Computed values

* chalcopyrite InLiSe₂ (space group I4̄2d, No. 122): G0W0 from r²SCAN computed Eg,dir − Eg (G0W0, no excitonic effects) 0.00 eV
* monoclinic C₁₅H₈O₂NF₃ (space group Cc, No. 9): G0W0 from r²SCAN computed Eg,dir − Eg (G0W0, no excitonic effects) 0.00 eV